Crystal, Space group, System, Theory, Result
Ta2AlC MAX phase, P63/mmc, (11-20) in-plane biaxial strain of -3%, LAK, density of states within about 0.2 eV of the Fermi level 0.263 states/eV per atom
RhCu2Al4, I4/mmm, -, r²SCAN, lattice constant a 5.812 Å; lattice constant c 5.988 Å; density 5.549 g/cm³; mean distance to the nearest neighbour 2.542 Å
Ca2CdTe2S, Immm, -, r²SCAN, calculated smallest direct gap 1.982 eV
AgCdPO4, I-4, -, G0W0+BSE, binding energy of the lowest direct exciton 0.898 eV; refractive index at 589 nm with excitons 1.720